{"formula": "model 2 of the a-SiO2/a-InGaZnO4 interface with a nearby O vacancy and added H", "case": "1.2 Å into the amorphous InGaZnO4 from interface 1", "xc": "HISS", "remark": "one site in one model; the defect moves or rebonds away from this site; a nearby site is lower; a lower structure may be missing; the passivant doesn't stay bonded at the defect; an unsure charge correction; its depth differs with its charge; not checked against measurements", "H binding energy with EF at the valence band edge of a-InGaZnO4 (free-atom reference, positive = bound) [eV]": 6.71, "H binding energy with EF at midgap of a-InGaZnO4 (free-atom reference, positive = bound) [eV]": 4.94}